| Crystal | Space group | Method | Result |
|---|---|---|---|
| NaMnInS3 | P6_3mc, hexagonal | DFT (r2SCAN) | formation energy -1.10 eV/atom |
| KMo2F7 | P2/m, monoclinic | DFT-PBE | volume 19.2 Å³/atom |
| SrPtSn2Sb | I4mm, tetragonal | DFT (r2SCAN) | theoretical band gap 0.00 eV |
| HfNbTe | P4/nmm, tetragonal | r2SCAN+rVV10 | net magnetic moment 0.00 μB/atom |
| ordered HoOBr0.6Cl0.4 | P4/n, tetragonal | DFT (r2SCAN) | density 6.23 g/cm³; energy above competing phases 24 meV/atom |
| CdMnS2 | R3m, rhombohedral | DFT (r2SCAN) | density 4.10 g/cm³; energy above competing phases 21 meV/atom; cohesive energy 3.50 eV/atom |
| AgPb2SbTe4 | P4/mmm, tetragonal | DFT (r2SCAN) | volume 31.6 Å³/atom |
| Pb2Sn3Te5 | R3m, rhombohedral | DFT (r2SCAN) | volume 33.7 Å³/atom |